According to HSE06, trigonal ClHg8I3N4 (space group P-3m1) (remark: doubtful: the cell and its end members may not have kept one structure) has a mixing enthalpy with respect to P63/mmc Hg2NCl and P63/mmc Hg2NI of 1.849 meV atom⁻¹.